DFT results

C11H14ClN3O2S (P-1) by r2SCAN+rVV10 shifted to the HSE06 gap → long-wavelength limit of the optical refractive index n∞ 1.80, electronic dielectric constant 3.23, RI at 589 nm 1.85, Δn(λ → ∞) 0.436, Δn at 589 nm 0.511, Abbe value 20
Fr2KI3 (P-3m1) by r2SCAN shifted to the HSE06 gap with spin–orbit coupling → long-wavelength limit of the optical refractive index n∞ 1.73, electronic dielectric constant 3.01, RI at 589 nm 1.77, Δn(λ → ∞) 0.010, Δn at 589 nm 0.012, Abbe value 25
Li6NiF8 (No. 225) by r2SCAN+U shifted to the HSE06 gap → long-wavelength limit of the optical refractive index n∞ 1.42, electronic dielectric constant 2.01, RI at 589 nm 1.43, Abbe value 100, direct absorption edge (α = 1 μm⁻¹) 6.87 eV, computed E_onset − Eg 0.16 eV
LiCr2VO6 (No. 146) by r2SCAN+U shifted to the HSE06 gap → long-wavelength limit of the optical refractive index n∞ 2.45, electronic dielectric constant 5.98, RI at 589 nm 2.68, Δn(λ → ∞) 0.113, Δn at 589 nm 0.141, direct absorption edge (α = 1 μm⁻¹) 2.58 eV
AgBr4Cl (No. 2) by r2SCAN+rVV10 shifted to the HSE06 gap → long-wavelength limit of the optical refractive index n∞ 2.33, electronic dielectric constant 5.41, RI at 589 nm 2.60, Δn(λ → ∞) 0.843, Δn at 589 nm 1.173, direct absorption edge (α = 1 μm⁻¹) 2.40 eV
Ba3TiO5 (No. 140) by r2SCAN shifted to the HSE06 gap → long-wavelength limit of the optical refractive index n∞ 1.95, electronic dielectric constant 3.80, RI at 589 nm 1.99, Δn(λ → ∞) 0.014, Δn at 589 nm 0.015, Abbe value 36
PbPtO2 (No. 74) by r2SCAN shifted to the HSE06 gap with spin–orbit coupling → long-wavelength limit of the optical refractive index n∞ 3.08, electronic dielectric constant 9.47, RI at 589 nm 3.41, Δn(λ → ∞) 0.090, Δn at 589 nm 0.598, direct absorption edge (α = 1 μm⁻¹) 0.81 eV
Rb10O3Br4 (No. 139) by r2SCAN+rVV10 shifted to the HSE06 gap → long-wavelength limit of the optical refractive index n∞ 1.65, electronic dielectric constant 2.72, RI at 589 nm 1.68, Δn(λ → ∞) 0.020, Δn at 589 nm 0.055, direct absorption edge (α = 1 μm⁻¹) 1.85 eV
C12H10CoN2O6 (No. 15) by r2SCAN+rVV10 shifted to the HSE06 gap → long-wavelength limit of the optical refractive index n∞ 1.83, electronic dielectric constant 3.35, RI at 589 nm 1.89, Δn(λ → ∞) 0.354, Δn at 589 nm 0.402, Abbe value 18
C16H12N2O5Zn (No. 4) by r2SCAN+rVV10 shifted to the HSE06 gap → long-wavelength limit of the optical refractive index n∞ 1.84, electronic dielectric constant 3.40, RI at 589 nm 1.92, Δn(λ → ∞) 0.378, Δn at 589 nm 0.462, Abbe value 14
BiTiTaO6 (No. 163) by r2SCAN shifted to the HSE06 gap with spin–orbit coupling → long-wavelength limit of the optical refractive index n∞ 2.36, electronic dielectric constant 5.55, RI at 589 nm 2.47, Δn(λ → ∞) 0.035, Δn at 589 nm 0.027, Abbe value 15
Ra3Bi2O6 (No. 139) by r2SCAN shifted to the HSE06 gap with spin–orbit coupling → long-wavelength limit of the optical refractive index n∞ 2.43, electronic dielectric constant 5.88, RI at 589 nm 2.58, Δn(λ → ∞) 0.266, Δn at 589 nm 0.296, direct absorption edge (α = 1 μm⁻¹) 1.48 eV